DFT results

## H2O adsorbed on a Ru(0001) slab already carrying 1.9 chd per nm², 1.59 nm² cell, chd: 1,3-cyclohexadiene
optB88-vdW//rev-vdW-DF2 results
remark: the same calculation in rev-vdW-DF2 missed its lab check on clean surfaces; the clean surface's cell may differ in width
ΔΔE_ads vs. clean surface (positive = weaker binding): 0.09 eV

## NH2NH adsorbate on Rh(111) precovered with ethylcyclopentadienyl at an areal density of 1.9 nm⁻², in-plane cell area 1.57 nm²
rev-vdW-DF2 results
remark: this method missed its lab check on clean surfaces; the clean surface's cell may differ in width
ΔΔE_ads vs. clean surface (positive = weaker binding): 0.52 eV